Calculated properties

With one-shot HSE06 on r2SCAN+rVV10 orbitals and geometries, we obtain for a freestanding (001)-oriented monoclinic ZrO2 (P21/c) thin film with a thickness of 4 cation layers (27 Å² surface cell, 2 H2O added to each of the top and bottom faces) (remark: this method missed its lab check; sensitive to the arrangement of H; the k-mesh can miss a band edge) an ionisation energy (from the bulk band edge, mean of both faces) of 7.12 eV.
With one-shot HSE06 on r2SCAN+rVV10 orbitals and geometries, we obtain for a slab model of the orthorhombic Pca21 HfO2 (011) surface (free-standing, 4 cation layers) (polar axis along c, 3 H2O adsorbed on each surface and 1 H⁺ transferred from the positive to the negative surface per 37 Å² cell) (remark: not checked against measurements; some molecules are loosely bound and turn easily; sensitive to the arrangement of H; the k-mesh can miss a band edge) an ionisation energy (polarization's positive face) of 7.31 eV, an ionisation energy (polarization's negative face) of 7.45 eV, an electron affinity (polarization's positive face) of 1.04 eV, an electron affinity (polarization's negative face) of 1.18 eV and a computed band gap (counting any surface states) of 6.27 eV.
With r2SCAN+rVV10, we obtain for a slab model of the orthorhombic Pca21 Hf0.5Zr0.5O2 (111) surface (free-standing, 5 cation layers) (polar direction c, Hf/Zr/Hf/Zr plane sequence, each surface loses 1 O per 45 Å² cell and gains 2 F per O lost) (remark: the same calculation in HSE06 missed its lab check; the k-mesh can miss a band edge) an ionisation energy (from the bulk band edge, polarization's positive face) of 7.43 eV and an ionisation energy (from the bulk band edge, polarization's negative face) of 8.92 eV.